First-principles data

HSE gives a H–F defect pair (H_i–F_O) in alpha-Al2O3 (charge -1, spin 1/2, about C1 symmetry, nucleus: O with 4 Al at 1.79 to 2.06 Å, 1.88 Å from the atom with the most spin) (remark: this charge is never the stable one) an a_iso(¹⁷O) of -194 MHz, an axial component of the ¹⁷O hyperfine tensor, (A∥ − A_iso)/2 of -12.4 MHz, an electric quadrupole interaction constant eQV_zz/h of O-17 of 1.79 MHz, a quadrupolar asymmetry parameter ηQ of 0.04, a net spin within the atom's Voronoi cell of 0.099 electrons and an integrated s spin density inside the atomic PAW sphere of 0.020 electrons.

PBEsol on HSE06 geometries predicts that B on Si's site next to Sn on Si's site in α-quartz SiO2 (P3221) (charge 0, spin 1/2, about C1 symmetry, nucleus: O with 2 Si at 1.60 to 1.61 Å, 4.34 Å from the atom with the most spin) has an a_iso(¹⁷O) of -0.31 MHz, an axial component of the ¹⁷O hyperfine tensor, (A∥ − A_iso)/2 of -5.18 MHz, an electric quadrupole interaction constant eQV_zz/h of O-17 of -5.26 MHz and a net spin within the atom's Voronoi cell of 0.030 electrons.

r²SCAN on HSE06 geometries predicts that interstitial Ni in monoclinic HfO2 (charge +3, spin 1/2, about C1 symmetry, nucleus: O with 1 Ni at 1.83 Å and 3 Hf at 2.18 to 2.22 Å, 1.83 Å from the atom with the most spin, the higher in isotropic coupling's size of 2 such) (remark: in a test radical the isotropic part was over 25% off the all-electron value) has an a_iso(¹⁷O) of -3.43 MHz and an axial component of the ¹⁷O hyperfine tensor, (A∥ − A_iso)/2 of 2.72 MHz.